{"formula": "CaPdCd", "sg": "Pnma", "case": "(001) surface, 8.4 Å thin film", "xc": "optB88-vdW", "remark": "doubtful: it includes the strain energy of another functional's geometry", "surface formation energy [J/m2]": 1.04}
{"formula": "U2Co2Al", "sg": "P4/mbm", "case": "(100) surface, 14.0 Å film", "xc": "GGA-PBEsol", "surface formation energy [J/m2]": 2.36}
{"formula": "ordered Ba₂Si₀.₅Ge₀.₅", "sg": "R3̄m", "case": "(101̄0) surface, 9.6 Å thin film", "xc": "r²SCAN", "surface formation energy [J/m2]": 0.42}
{"formula": "Sc4Pt2Ag", "sg": "R-3m", "case": "(10-11) surface, 3.9 Å film", "xc": "BEEF-vdW", "remark": "doubtful: it includes the strain energy of another functional's geometry", "surface formation energy [J/m2]": 1.24}
{"formula": "PdNiCu₄", "sg": "P4/mmm", "case": "(101) surface, 10.2 Å thin film", "xc": "EAM (force field)", "surface formation energy [J/m2]": 1.75}
{"formula": "AgCuIn2Bi2", "sg": "F222", "case": "(110) surface, 7.2 Å film", "xc": "r²SCAN", "surface formation energy [J/m2]": 0.38}
{"formula": "MgLaCu₂Al", "sg": "I4̄m2", "case": "(100) surface, 6.2 Å thin film", "xc": "DFT-LDA", "remark": "doubtful: it includes the strain energy of another functional's geometry", "surface formation energy [J/m2]": 1.23}
{"formula": "AuCd-type MoPt", "case": "(110) surface, 5.8 Å thin film", "xc": "GGA-PBEsol", "surface formation energy [J/m2]": 3.10}
{"formula": "Ag₂V₃S₆Te", "sg": "P6̄2m", "case": "(101̄0) surface, 4.7 Å thin film", "xc": "GGA-PBEsol", "surface formation energy [J/m2]": 1.15}
{"formula": "PdGa", "sg": "P2₁3", "case": "(001) surface, 12.2 Å thin film", "xc": "r2SCAN+D3(BJ)-ATM", "remark": "doubtful: it includes the strain energy of another functional's geometry", "surface formation energy [J/m2]": 1.40}
{"formula": "ordered Sc₀.₅Ga₀.₅N", "sg": "Cm", "case": "(010) surface, 8.4 Å thin film", "xc": "r²SCAN", "surface formation energy [J/m2]": 1.49}
{"formula": "RhCo", "sg": "P3̄m1", "case": "(101̄0) surface, 11.3 Å thin film", "xc": "GGA-PBEsol", "surface formation energy [J/m2]": 2.59}
{"formula": "FeCoGaSi", "sg": "F-43m", "case": "(110) surface, 7.9 Å film", "xc": "DFT-LDA", "remark": "doubtful: it includes the strain energy of another functional's geometry", "surface formation energy [J/m2]": 1.87}
{"formula": "Hf₆VZn₅", "sg": "Cmmm", "case": "(010) surface, 20.8 Å thin film", "xc": "SevenNet-0 (machine-learned potential)", "surface formation energy [J/m2]": 1.52}
{"formula": "Mg2Ir3Zn3", "sg": "Amm2", "case": "(010) surface, 11.8 Å film", "xc": "GGA-PBEsol", "surface formation energy [J/m2]": 1.64}
{"formula": "Sr3Au2Ge2", "sg": "C2/m", "case": "(001) surface, 14.5 Å film", "xc": "r²SCAN", "surface formation energy [J/m2]": 0.82}
{"formula": "CrMn₂C", "sg": "Cmcm", "case": "(110) surface, 5.1 Å thin film", "xc": "r²SCAN", "remark": "doubtful", "surface formation energy [J/m2]": 2.07}
{"formula": "BaAg₂Al₂", "sg": "P4/nmm", "case": "(100) surface, 6.9 Å thin film", "xc": "PET-OMat-S (machine-learned potential)", "surface formation energy [J/m2]": 0.60}
{"formula": "LiCrSe₂", "sg": "P3̄m1", "case": "(101̄0) surface, 9.5 Å thin film", "xc": "GGA-PBEsol", "surface formation energy [J/m2]": 0.74}
{"formula": "CdInAsS", "sg": "R3m", "case": "(112̄0) surface, 6.3 Å thin film", "xc": "HSE", "surface formation energy [J/m2]": 0.48}
{"formula": "ordered InP₀.₅Sb₀.₅", "sg": "P3̄m1", "case": "(101̄0) surface, 3.4 Å thin film", "xc": "r²SCAN", "surface formation energy [J/m2]": 0.48}
{"formula": "BaZrIr", "sg": "P4/nmm", "case": "(100) surface, 9.3 Å film", "xc": "GGA-PBEsol", "surface formation energy [J/m2]": 1.07}
{"formula": "Mg2Pd3Sn2", "sg": "R3m", "case": "(11-20) surface, 11.2 Å film", "xc": "GGA-PBEsol", "surface formation energy [J/m2]": 1.06}
{"formula": "Y₂Sc₄Sn₃O₂", "sg": "I4/mmm", "case": "(101) surface, 4.3 Å thin film", "xc": "HISS", "remark": "doubtful: it includes the strain energy of another functional's geometry", "surface formation energy [J/m2]": 1.18}
{"formula": "BaIrSbO₆", "sg": "P312", "case": "(112̄0) surface, 8.0 Å thin film", "xc": "PBEsol+SOC", "remark": "doubtful: it includes the strain energy of another functional's geometry", "surface formation energy [J/m2]": 0.93}
{"formula": "TiIrGe", "sg": "P-6m2", "case": "(11-20) surface, 4.2 Å film", "xc": "GGA-PBEsol", "surface formation energy [J/m2]": 2.05}
{"formula": "tungsten tetraboride", "sg": "P6₃/mmc", "case": "(101̄0) surface, 7.6 Å thin film", "xc": "r2SCAN+SOC", "remark": "doubtful: it includes the strain energy of another functional's geometry", "surface formation energy [J/m2]": 2.95}
{"formula": "SrSc2In3", "sg": "P4/mmm", "case": "(101) surface, 6.9 Å film", "xc": "GGA-PBEsol", "surface formation energy [J/m2]": 1.05}
{"formula": "Ti₃Co₅Al₂", "sg": "P4/mmm", "case": "(101) surface, 11.4 Å thin film", "xc": "SevenNet-0 (machine-learned potential)", "surface formation energy [J/m2]": 2.12}
{"formula": "Ba5Sr2Au2", "sg": "P-3m1", "case": "(11-20) surface, 4.5 Å film", "xc": "MACE-MPA-0 (machine-learned potential)", "surface formation energy [J/m2]": 0.30}
{"formula": "TaGe", "sg": "P2₁3", "case": "(001) surface, 5.1 Å thin film", "xc": "r2SCAN+SOC", "remark": "doubtful: it includes the strain energy of another functional's geometry", "surface formation energy [J/m2]": 1.93}
{"formula": "Ag4Cu3", "sg": "I4mm", "case": "(100) surface, 7.1 Å film", "xc": "GGA-PBEsol", "surface formation energy [J/m2]": 1.37}